Computed values

PBE+D3(BJ) gives S substituting for N in Ge3N4 (I-43d) (1 in 16) (remark: doubtful: it includes the strain energy of another functional's geometry) a substitution energy E$_{sub}$ of 2.50 eV.
PBEsol predicts that Br substituting for Te in wurtzite ZnTe (P63mc) (1 in 18) has a substitution energy E$_{sub}$ of 0.75 eV.
MACE-MPA-0 (machine-learned potential) gives a substitutional zinc impurity at the scandium site (Zn$_{Sc}$) (site 2 of 2) in CdSc$_{2}$S$_{4}$ (I$\bar{4}$, #82) (1 out of 10) a substitution energy E$_{sub}$ of 3.06 eV.
r2SCAN gives a substitutional iron impurity at the iridium site (Fe$_{Ir}$) in A15 V$_{3}$Ir (1 out of 8) (remark: doubtful: it includes the strain energy of another functional's geometry) a substitution energy E$_{sub}$ of 1.99 eV.